Computed values

TaRu₆Al₅ in Cmmm
functional: SCAN+rVV10
near-Fermi-level density of states (DOS, window half-width ≈ 0.4 eV): 0.604 states/eV per atom